Calculated properties

Calculations on Tl2MnO3 (space group C2/c) with r2SCAN+U yield a total magnetic moment per atom of 0.00 μB per atom. Calculations on IrOsO4 (space group Cmmm) with r2SCAN yield a ρ_calc of 11.61 g/cm^3, an atomization energy per atom of 5.47 eV atom⁻¹ and an electronic DOS g(EF) of 0.19 per eV per atom. Calculations on LiSrAs (space group P63/mmc) with r2SCAN yield a total magnetic moment per atom of 0.00 μB per atom. Calculations on Li3LuSb2 (space group P-3m1) with HSE06 yield a computed minimum direct band gap of 1.45 eV. Calculations on SrAuAs (space group P63/mmc) with HSEsol yield a ρ_calc of 8.29 g/cm^3 and a formation energy with respect to competing phases of -142 meV per atom. Calculations on Cs2TlAgCl6 (space group Fm-3m) with HSE06 yield a computed bandgap of 0.74 eV. In the lab, it shows a band gap of 1.96 eV (double perovskite, direct, parity-forbidden transition). With r2SCAN, we obtain for Rb2PH2 (space group Imm2) a ρ_calc of 2.44 g/cm^3 and an atomization energy per atom of 2.24 eV atom⁻¹. Calculations on Sc2Zr3Pt3 (space group P63/mcm) with r2SCAN yield a ΔHf of -0.97 eV atom⁻¹. With r2SCAN+U, we obtain for CoFe2TcO6 (space group Pna21) a ΔHf of -1.61 eV atom⁻¹. With HSE06, we obtain for TlMo2F7 (space group Fm-3m) a total magnetic moment per atom of 0.00 μB per atom. With r2SCAN+U, we obtain for Rb2CrCl2F4 (space group I4/mmm) a total magnetic moment per atom of 0.00 μB per atom. With r2SCAN+U, we obtain for Li4Fe2Zr2O9 (space group P-1) a largest local moment of 3.96 Bohr magnetons, a saturation magnetisation μ_0M_s of 0.00 T and an energy of the lowest non-ferromagnetic order relative to the ferromagnetic state of -4 meV per magnetic atom. With r2SCAN+U, we obtain for RbCuFeF7 (space group Amm2) a largest local moment of 4.00 Bohr magnetons, a saturation magnetisation μ_0M_s of 0.00 T and an energy of the lowest non-ferromagnetic order relative to the ferromagnetic state of -170 meV per magnetic atom. Calculations on Cs2SiAs2 (space group Ibam) with r2SCAN+rVV10 yield a ΔHf of -0.63 eV atom⁻¹. Calculations on MnIn2O4 (space group Fd-3m) with r2SCAN+U yield a total magnetic moment per atom of 0.00 μB per atom. Calculations on Ba5Re3O15Cl (space group P63cm) with HSE06 yield a mean atomic volume of 17.1 Å3/atom.